First-principles data

[DFT (PBE)] B27-titanium monoboride, B-site N, site fraction 1/16: lattice parameter a = 6.100 Å, unit-cell edge length b = 3.028 Å, lattice parameter c = 4.558 Å, ⟨dNN⟩ (dopant site, 2-fold coordination) = 1.750 Å, relative change in volume per atom = -1.248 %